Simulation summary

H at an interstitial site in amorphous In-Ga-Zn oxide (In:Ga:Zn = 2:2:1 at. ratio), 168-atom model no. 7; HISS + transition-state theory with r2SCAN prefactors (remark: a learned potential made the glass; the activation energy is too high, to judge by measurements); E_a(D) of the defect (q = +1, 100–400 °C): 1.11 eV; Arrhenius pre-exponential of the diffusivity as log10(D_0 in cm²/s), q = +1, T = 100–400 °C: -1.8
interstitial hydrogen in amorphous indium tungsten oxide (In:W = 5:1), 165-atom model no. 2; r2SCAN + transition-state theory (remark: a learned potential made the glass; the activation energy is too high, to judge by measurements on In-Ga-Zn oxides); E_a(D) of the defect (q = +1, 100–400 °C): 1.64 eV; Arrhenius pre-exponential of the diffusivity as log10(D_0 in cm²/s), q = +1, T = 100–400 °C: -1.5
H at an interstitial site in amorphous In-Hf-Zn oxide (In:Hf:Zn = 3:1:2 at. ratio), 145-atom model no. 3; r2SCAN + transition-state theory (remark: a learned potential made the glass; the activation energy is too high, to judge by measurements on In-Ga-Zn oxides); E_a(D) of the defect (q = +1, 100–400 °C): 1.18 eV; Arrhenius pre-exponential of the diffusivity as log10(D_0 in cm²/s), q = +1, T = 100–400 °C: -2.0